Computed values

Compound	Space group	Case	Theory	Remark	Result
Hf5ZrN6	P4/mmm, no. 123	-	PBE	-	density of states within about 0.4 eV of the Fermi level 0.296 states/eV per atom
HfMoCN	P-6	at 8 GPa	LAK	-	density of states within about 0.4 eV of the Fermi level 0.274 states/eV per atom
RbNb2O5	Cmmm, no. 65	-	WC	-	density of states within about 0.4 eV of the Fermi level 0.207 states/eV per atom
W2SO9	Cmmm, no. 65	-	revTPSS	-	density of states within about 0.4 eV of the Fermi level 0.138 states/eV per atom
TaWMo2Se8	Pmm2	+1.5% biaxial strain in the (010) plane	PBE+D3(BJ)	-	density of states within about 0.4 eV of the Fermi level 0.251 states/eV per atom; energy relative to the unstrained cell 5.813 meV/atom; mean in-plane stress, positive in tension 3.120 GPa
Mg2CdAsP	Pmm2, no. 25	-2.4% axial strain in the [010] direction	PBEsol	doubtful: the average over energy may be far from the value at the Fermi level itself, and can even change the other way	density of states within about 0.4 eV of the Fermi level 0.143 states/eV per atom
W3ReSe8	P-6m2, no. 187	P = 4.5 GPa	r2SCAN	doubtful: the average over energy may be far from the value at the Fermi level itself, and can even change the other way	density of states within about 0.4 eV of the Fermi level 0.229 states/eV per atom
SnPb9Si6	P3m1	-	PW91	-	density of states within about 0.4 eV of the Fermi level 0.355 states/eV per atom